DFT results

At the VASP (PBEsol, Makov-Payne) level, VO3 (threefold site) adjacent to Ge in ZrO2 with Δμ(O) = −3.75 eV shows an optical ionisation energy of the first captured electron of 2.75 eV and an Eb of 0.510 eV.